* ZnO in P6₃mc, no. 186, wurtzite-type, uniaxial deformation normal to (112̄0) without Poisson relaxation: r2SCAN length of the most stretched Zn–O bond at 15% tensile strain 2.127 angstrom, length of the most stretched Zn–O bond at 18% tensile strain 2.175 angstrom